## BaCu<sub>4</sub>Se<sub>3</sub> [Cmcm, #63], element: Cu
DFT (r2SCAN) results
principal EFG component V<sub>zz</sub> at Cu: -4.34 10²¹ V/m²
EFG asymmetry parameter η at Cu: 0.95
⁶³Cu nuclear quadrupole coupling constant (NQCC): 23.10 MHz
zero-field ⁶³Cu NQR line frequency: 13.17 MHz